DFT results

Formula	Space group	Case	Method	Remark	Result	observed
Li₂Al₃TaO₈	#166	-	TASK	-	calculated excess of the least direct gap over the band gap in TASK 0.00 eV	-
La₂LuScO₆ (21̄1̄3)	#146	-	r2SCAN	-	surface energy 1.1 J/m²	-
SrSiF₆ (strontium fluorosilicate)	#148	-	r2SCAN	-	calculated least direct gap 8.67 eV	-
TiS (titanium(II) sulfide)	#187	-	r2SCAN	-	net moment 0.0 μB per atom	-
Ru₂VSi	#123	-	r2SCAN	-	net moment 0.0 μB per atom	-
Cs₂Ba₈Pt₃Au₇ (001)	#38	-	PBE	-	surface energy 0.0 J/m²	-
Mg₄Ni₃Si₄	#6	-	r2SCAN	-	net moment 0.0 μB per atom	-
AcAlGe	Imma	(001) surface	r2SCAN	-	work function 4.4 eV	-
CeThN₂BrCl	#99	-	r2SCAN	-	volume 20 Å³ per atom	-
RbMgF₃ (rubidium magnesium trifluoride)	#194	-	r2SCAN	-	calculated least direct gap 7.60 eV	-
Ca(NH₂)₂ (calcium diamide)	#141	-	HSE06	-	calculated band gap 4.2 eV	-
Zr₂RePd (110)	#225	-	r2SCAN+rVV10	-	work function 4.2 eV	-
gallium-doped silicon with a dopant concentration of 10^18.7 cm⁻³, grown at 750 °C under a hydrogen partial pressure of 10^−1 bar and subsequently annealed at 300 °C	-	-	HSE (25% exact exchange in Si, 33% in Ge)	-	acceptor level 0.0513 eV	-
BeSnI₄	#8	-	HSE06+D3	-	calculated band gap 2.6 eV	-
antifluorite dimagnesium stannide	-	-	r2SCAN	-	energy of formation -0.3 eV per atom	formation enthalpy -76.57 kJ/mol (antifluorite, 300 K)
Rb₂Ti₂O₅ (rubidium dititanate)	#12	-	HSE06	-	calculated least direct gap 5.16 eV	-
1.2-micron-thick AlAs with 2E15/cm³ doping	-	-	VASP (mBJ)	-	breakdown voltage 59.3 V; electrons' drift velocity at breakdown 0.630 10⁷ cm/s; field at which holes ionise 10⁴ times per cm 0.589 MV/cm	-
AcNiSi	#129	-	r2SCAN+rVV10	-	net moment 0.0 μB per atom	-
O3c vacancy with one Ge neighbor in ZrO₂ under Δμ(O) = −3.75 eV	-	-	VASP (PBEsol, Makov-Payne)	Fermi level 2 eV below the conduction edge	formation energy 2.13 eV	-
La2Ni2As	Cmcm	-	r2SCAN+rVV10	-	energy of formation -0.7 eV per atom	-
CaSbO₂I	#63	-	r2SCAN	-	density 5.17 g/cm³; cohesive energy 4.33 eV/atom	-
Rh₂IrPd	#166	-	r2SCAN	the magnetic order is undecided	net moment 0.1 μB per atom	-
MnV₂O₇	#149	-	r2SCAN+U	-	volume 14 Å³ per atom	-
LaMgPt	#189	-	r2SCAN	-	volume 24 Å³ per atom	-
YRhGa (101)	#62	-	PET-MAD, on a structure that it relaxed and DFT didn't	-	adsorption energy of C by a learned potential, which relaxed the structure 2.81 eV; adsorption energy of CH3 by a learned potential, which relaxed the structure 0.12 eV; adsorption energy of C less that of CH3 by a learned potential, which relaxed the structure 2.69 eV	-
UAu₂Sn	#139	-	r2SCAN	-	largest atomic moment 2.48 μB; magnetisation 0.00 T; size of the spin polarisation at Fermi level 0.0 %; lead of parallel spins over the best other order -42 meV per magnetic atom	-
WCrB₆ (0001)	#160	-	r2SCAN	-	surface energy 3.6 J/m²	-
CuS	R-3m	(0001) surface, another cut	r2SCAN	-	surface energy 0.5 J/m²	-
NaYTe₂	#166	-	HSE06	-	calculated band gap 1.8 eV	-
BaRh₄Al₂As₂	#139	-	r2SCAN	-	energy of formation -1.0 eV per atom	-
InP with 1×10¹⁶ cm⁻³ Cd at +0.6% strain	-	-	VASP (r2SCAN)	the next with an even envelope	splitting to the next level 28.2 meV	-
MoSe2, doped with 10^20.7 cm⁻³ Nb, grown at 1100 °C with anion share 0.72	-	-	HSE06 defect energies in mass action	an upper limit	log10 of the compensating charge per cm³ 12	-